KAl2(PO4)2(OH)·4H2O (Pba2): theory against experiment

Density. Calculations give 2.51 g/cm³ with r2SCAN+rVV10. Experiment gives 2.45 g/cm³ (minyulite).